| Crystal | Case | Method | Remark | Result |
|---|---|---|---|---|
| the reaction SiHI2* → SiI2* + H* on Si-terminated TaSi2(10-12) | - | rev-vdW-DF2 | - | Si-H distance in the transition state (breaking bond) 2.07 Å; magnitude of the transition state's imaginary frequency (rigid slab) 473 cm-1; net Bader charge on the adsorbate in the transition state -0.53 e; zero-point correction to the forward barrier -0.08 eV |
| amorphous 1:3:6 indium-gallium-zinc oxide | In atom (neighbours O at 2.10, 2.13, 2.17, 2.18 and 2.20 Å; nearest metal Ga at 3.06 Å; 5.06 Å from the defect) at an O vacancy (charge +1; the missing O was bonded to 1 Ga and 2 Zn; nearest metals Zn at 1.8 Å, Ga at 1.8 Å, Ga at 2.8 Å, Zn at 2.9 Å and Zn at 3.4 Å) | r2SCAN | a learned potential made the glass; it may ionize in a larger cell; this form is never the stable one in HSE06 | net s spin on the atom (in its PAW sphere) 0.004 electrons; net p spin on the atom (in its PAW sphere) 0.001 electrons; net d spin on the atom (in its PAW sphere) 0.000 electrons |